Simulation summary

compound, symmetry, case, method, result
Hf2Zn2Ga, Cmmm, "(110) surface, 4.0 Å film", PET-MAD-S 1.6 (machine-learned potential), surface energy 1.81 J/m2
ZrNbCAs(11-20) surface, P-3m1, 6.7 Å thick film, hybrid DFT (HSE06), computed energy gap 0.00 eV